With HSE06 at r2SCAN's lattice, we obtain for an O–Zn defect pair (O_P–Zn_Ga) in zincblende GaP in F-43m, No. 216 (0 charge state, C_3v configuration) a mean O–Ga distance over 3 neighbors of the defect O atom in a 64-site cell with one k-point of 2.015 Å.